a-InZnO (In:Zn = 5:1), In atom (bonded to 6 O at 2.07 to 2.63 Å), defect-free quenched configuration #4; HSE06 on r2SCAN geometries (remark: such values missed their lab check, which had only other elements; a learned potential made the glass); quadrupole coupling C_Q of ¹¹⁵In -339 MHz